Calculated properties

- Al$_{16}$B$_6$O$_{37}$Si$_2$ in C2/m: r²SCAN electron effective mass at 2° from the a axis 0.52 m_0, m$_e$* along b 0.53 m_0, electron effective mass in a direction tilted 2 degrees from the perpendicular to the ab plane 0.70 m_0
- AgC$_2$Na$_3$O$_6$ in C2/m: r²SCAN m$_e$* along b 0.49 m_0, electron effective mass at 3° from [10$\bar{1}$] 0.76 m_0, electron effective mass at 25° from [101] 1.1 m_0
- CaF$_5$Pd in Immm: r²SCAN m$_e$* along b 0.95 m_0, electron effective mass m$_e$* along the c direction 3.9 m_0, electron effective mass along [100] 8.3 m_0
- BaB2O4 in R-3c: r²SCAN in-plane (ab) electron effective mass 0.70 m_0, electron effective mass m$_e$* along the c direction 0.48 m_0